Computed values

ruthenium in P63/mmc, close-packed steps, alternately of type A and type B, between (0001) terraces, unreconstructed, one layer high, from the vicinal (01-16) surface with terraces 7.0 Å wide, mean of two alternating steps | DFT (PBEsol) (remark: the same calculation in r2SCAN+rVV10 missed its lab check) | energy to form one repeat length of step edge 622 meV | ledge energy per unit length 231.6 meV/Å
nickel monoaluminide in Pm-3m, step running along the [1-10] direction on the (110) facet, unreconstructed, one layer high, from the vicinal (5 5 -1) surface with terraces 14.3 Å wide, second lowest-energy edge termination in PBEsol at midway chemical potentials, whose least coordinated atom is Ni with 7 neighbours, with 0.5 fewer Al atoms per period than the crystal and its terraces would have | RPBE on rescaled PBEsol geometries (remark: the same calculation in r2SCAN+rVV10 missed its lab check) | ledge energy per edge period with μ at the mean of its pure-element bounds 697 meV | E_step per unit length (μ midway between the pure-element limits) 169.0 meV/Å | E_step per period (Ni-rich, μ_Ni = μ of pure Ni) 375 meV | E_step per period (Al-rich, μ_Al = μ of pure Al) 1019 meV